First-principles data

DFT-HSE06 run on Y-doped wurtzite Al0.75Sc0.25N with Y on 4.17% of cation sites, cell and ions relaxed to zero stress, one Al34Sc12Y2N48 SQS cell, single ferroelectric domain (remark: the same calculation in r2SCAN+rVV10 missed its lab check) finished: piezoelectric strain coefficient d33 = 16.1 pm/V, piezoelectric strain coefficient d31 = -6.0 pm/V, piezoelectric strain coefficient d15 = -2.8 pm/V, effective thin-film piezoelectric constant d33,f, clamped in plane, along c = 9.57 pm/V
DFT-PBEsol run on B4 GaN with 4.17% cation deficiency and 4.17% nitrogen deficiency in the form of charge-compensating vacancies, Ga46N46 periodic cell, no epitaxial constraint, relaxed lattice, free of domain walls (remark: not checked against measurements) finished: piezoelectric strain coefficient d33 = 2.9 pm/V, piezoelectric strain coefficient d31 = -2.3 pm/V, piezoelectric strain coefficient d15 = -3.9 pm/V, effective thin-film piezoelectric constant d33,f, clamped in plane, along c = 1.68 pm/V
DFT-r2SCAN run on wurtzite ZnO with Na on 8.33% of the cation sites and Ga on 8.33% of the cation sites, stress-free, one quasi-random Zn40Na4Ga4O48 cell, single domain (remark: the same calculation in r2SCAN+rVV10 missed its lab check) finished: piezoelectric strain coefficient d33 = 13.5 pm/V, piezoelectric strain coefficient d31 = -6.2 pm/V, piezoelectric strain coefficient d15 = -12.6 pm/V, effective thin-film piezoelectric constant d33,f, clamped in plane, along c = 6.78 pm/V
DFT-PBEsol run on Ga-doped wurtzite Al0.75Sc0.25N with Ga on 8.33% of cation sites, cell and ions relaxed to zero stress, one Al32Sc12Ga4N48 SQS cell, single ferroelectric domain (remark: the same calculation in r2SCAN+rVV10 missed its lab check) finished: piezoelectric strain coefficient d33 = 16.1 pm/V, piezoelectric strain coefficient d31 = -6.0 pm/V, piezoelectric strain coefficient d15 = -3.0 pm/V, effective thin-film piezoelectric constant d33,f, clamped in plane, along c = 9.51 pm/V
DFT (LDA) run on wurtzite Al0.75Sc0.25N with Mg on 12.5% of the cation sites and compensating vacancies on 4.17% of the N sites, cell and ions relaxed to zero stress, one Al30Sc12Mg6N46 SQS cell, single ferroelectric domain (remark: the same calculation in r2SCAN+rVV10 missed its lab check) finished: piezoelectric strain coefficient d33 = 33.9 pm/V, piezoelectric strain coefficient d31 = -11.7 pm/V, piezoelectric strain coefficient d15 = -2.7 pm/V, effective thin-film piezoelectric constant d33,f, clamped in plane, along c = 16.97 pm/V
r2SCAN+rVV10 run on polar orthorhombic (Pca21) Hf0.5Zr0.5O2 with C on 6.25% of the cation sites, at zero stress, single quasirandom Hf15Zr15C2O64 supercell without domain walls, tensor axes: 1 long axis, 3 along P (P = 0 in fluorite) (remark: not checked against measurements) finished: piezoelectric strain coefficient d33 = -0.6 pm/V, piezoelectric strain coefficient d31 = -2.5 pm/V, piezoelectric strain coefficient d32 = -2.1 pm/V, piezoelectric strain coefficient d15 = -2.5 pm/V, piezoelectric strain coefficient d24 = 6.5 pm/V, effective thin-film piezoelectric constant d33,f, clamped in plane, along c = -2.10 pm/V
DFT-PBEsol run on polar orthorhombic Hf0.5Zr0.5O2 (space group 29) with cation-site Ho at 6.25% and compensating O vacancies on 1.56% of the O sublattice, at zero stress, single quasirandom Hf15Zr15Ho2O63 supercell without domain walls, tensor axes: 1 long axis, 3 along P (P = 0 in fluorite) (remark: not checked against measurements) finished: piezoelectric strain coefficient d33 = -2.2 pm/V, piezoelectric strain coefficient d31 = -1.6 pm/V, piezoelectric strain coefficient d32 = -2.6 pm/V, piezoelectric strain coefficient d15 = -2.4 pm/V, piezoelectric strain coefficient d24 = 8.6 pm/V, effective thin-film piezoelectric constant d33,f, clamped in plane, along c = -3.66 pm/V
r2SCAN+rVV10 run on polar orthorhombic (Pca21) Hf0.5Zr0.5O2 with C on 3.12% of the cation sites, at zero stress, single quasirandom Zr16Hf15CO64 supercell without domain walls, tensor axes: 1 long axis, 3 along P (P = 0 in fluorite) (remark: not checked against measurements) finished: piezoelectric strain coefficient d33 = -1.5 pm/V, piezoelectric strain coefficient d31 = -2.5 pm/V, piezoelectric strain coefficient d32 = -2.3 pm/V, piezoelectric strain coefficient d15 = -2.6 pm/V, piezoelectric strain coefficient d24 = 6.5 pm/V, effective thin-film piezoelectric constant d33,f, clamped in plane, along c = -3.05 pm/V